First-principles data

Fe11O16 (space group Cm) by r2SCAN+U => crystal density 4.79 g/cc, energy relative to competing phases 85 meV/atom
Cu5RuO4 (space group C2/m) by r²SCAN => crystal density 6.91 g/cc, energy relative to competing phases 49 meV/atom, cohesive energy per atom 4.33 eV/atom, N(EF) 0.22 per eV per atom
Ga2V5S8 (space group P1, no. 1) by r²SCAN => crystal density 4.02 g/cc, energy relative to competing phases 84 meV/atom, cohesive energy per atom 4.60 eV/atom, N(EF) 0.05 per eV per atom
CoFe3In3SnO12 (space group R3, no. 146) by r2SCAN+U => crystal density 6.44 g/cc, energy relative to competing phases 43 meV/atom
Al4SiC2 (space group R-3m, no. 166) by r²SCAN => crystal density 2.69 g/cc, energy relative to competing phases 140 meV/atom, cohesive energy per atom 4.91 eV/atom, N(EF) 0.17 per eV per atom
Cr3Mn2 (space group I4/mmm) by r2SCAN+rVV10 => crystal density 6.46 g/cc, energy relative to competing phases 18 meV/atom, cohesive energy per atom 3.62 eV/atom, N(EF) 0.36 per eV per atom
Sr6CoRuSi (space group P21/m, no. 11) by r²SCAN => crystal density 3.23 g/cc, cohesive energy per atom 3.09 eV/atom, N(EF) 0.57 per eV per atom
Ru2VO7 (space group Cc, no. 9) by r2SCAN+rVV10 => crystal density 5.86 g/cc, energy relative to competing phases 12 meV/atom, cohesive energy per atom 5.44 eV/atom
LaIn3O6 (space group Cmcm, no. 63) by r²SCAN => crystal density 6.97 g/cc, energy relative to competing phases 81 meV/atom, cohesive energy per atom 5.06 eV/atom
NiCu2 (space group Immm, no. 71) by r²SCAN => crystal density 9.32 g/cc, energy relative to competing phases 44 meV/atom, cohesive energy per atom 4.10 eV/atom, N(EF) 0.52 per eV per atom
Sc2MgGeP4 (space group P21/m, no. 11) by r2SCAN+rVV10 => crystal density 3.34 g/cc, energy relative to competing phases 68 meV/atom, cohesive energy per atom 4.55 eV/atom, N(EF) 0.09 per eV per atom
TiGeMoO6 (space group Cmmm) by r2SCAN+U => crystal density 5.53 g/cc, energy relative to competing phases 32 meV/atom
CsSr4YAs4 (space group P21/m) by r²SCAN => crystal density 3.97 g/cc, energy relative to competing phases 127 meV/atom, cohesive energy per atom 3.56 eV/atom
beryllium sulfide (space group P63mc, no. 186) by r²SCAN => crystal density 2.36 g/cc, energy relative to competing phases -1218 meV/atom, cohesive energy per atom 4.60 eV/atom [measured: BeS (F-43m): cohesive energy = 824 kJ/mol (heats of formation); BeS (cubic, F-43m): density = 2.36 g/cm³ (298 K)]
TiGe2F9 (space group P-1) by r²SCAN => crystal density 2.96 g/cc, cohesive energy per atom 4.53 eV/atom
Cu2PdGeO5 (space group P2/m, no. 10) by r²SCAN => crystal density 6.71 g/cc, energy relative to competing phases 35 meV/atom, N(EF) 0.18 per eV per atom
La4W3MoO14 (space group C2/m, no. 12) by r2SCAN+U => crystal density 7.85 g/cc, energy relative to competing phases 36 meV/atom
TiSbO2(CO3) (space group Cmcm, no. 63) by r2SCAN+U+rVV10 => crystal density 3.81 g/cc, energy relative to competing phases 152 meV/atom, N(EF) 0.04 per eV per atom
W4Tc (space group R-3m) by r²SCAN => crystal density 17.73 g/cc, energy relative to competing phases 43 meV/atom, cohesive energy per atom 7.58 eV/atom, N(EF) 0.63 per eV per atom
Zn2MnWS6 (space group P-3, no. 147) by r2SCAN+rVV10 => crystal density 4.88 g/cc, energy relative to competing phases 83 meV/atom, cohesive energy per atom 4.19 eV/atom, N(EF) 0.14 per eV per atom
LaYIrO5 (space group P2/m, no. 10) by r²SCAN => crystal density 7.25 g/cc, energy relative to competing phases 60 meV/atom, cohesive energy per atom 6.36 eV/atom, N(EF) 0.13 per eV per atom
TaWMn4AlSn (space group R3m, no. 160) by r2SCAN+rVV10 => crystal density 10.01 g/cc, energy relative to competing phases 104 meV/atom, cohesive energy per atom 4.76 eV/atom, N(EF) 0.37 per eV per atom
YPSe3 (space group Pnma, no. 62) by r2SCAN+rVV10 => crystal density 4.49 g/cc, energy relative to competing phases 126 meV/atom, cohesive energy per atom 4.23 eV/atom
Y3MnO6 (space group Ibca) by r2SCAN+U => crystal density 4.98 g/cc, energy relative to competing phases 81 meV/atom